YTaO4 (yttrium orthotantalate) (space group #4) / GGA-PBE / Y–neighbour distance averaged over the 7 closest atoms 2.318 Å
La2YScO6 (space group #8) / DFT-LDA / Y–neighbour distance averaged over the 7 closest atoms 2.356 Å / Sc–neighbour distance averaged over the 7 closest atoms 2.309 Å